Task: estimate the r²SCAN+rVV10 result for rutile TiO2–GeO2 with (100) superlattice ordering (2 and 2 cation planes in turn, stress-free, space group Pmn21, the ideal rutile cell's axes) (remark: not checked against measurements; undoped rutile TiO2 comes out much too soft).
Answer: average a-axis polar displacement of titanium atoms 0.000 Å, mean polar displacement Δ_Ti along b 0.030 Å, average polar shift of Ti in the c direction 0.000 Å and ionic polarization calculated from formal charges 5.3 μC/cm²

Task: estimate the optB88-vdW//rev-vdW-DF2 result for the reaction N2H4* → 2 NH2* on Rh(111) precovered with 1.3 acac per nm² (1.57 nm² cell, acac: acetylacetonate) (remark: not checked against measurements).
Answer: ΔE of reaction with adsorbates at infinite separation -1.13 eV

Q: What does binary-encounter-Bethe (BEB) theory on Hartree-Fock orbitals with an ωB97M-V threshold give for gaseous SnI2 (name: tin diiodide) (remark: not checked against measurements)?
A: The total electron-impact ionization cross section at 70 eV is 14.6 Å², the total electron-impact ionization cross section at 100 eV is 13.1 Å², the total electron-impact ionization cross section at 200 eV is 9.29 Å², the total electron-impact ionization cross section at 500 eV is 5.00 Å² and the total electron-impact ionization cross section at 1000 eV is 2.92 Å².

Task: estimate the HSE06 at r²SCAN's lattice result for a P atom occupying a Si lattice site complexed with a Mg atom occupying a Si lattice site in beta-Si3N4 (charge -1, C1 symmetry, local vibrational mode: the 2nd highest of 4 found about its light atoms, mostly of atoms other than the defect's P) (remark: further local modes may be missing).
Answer: harmonic vibrational wavenumber 1203 1/cm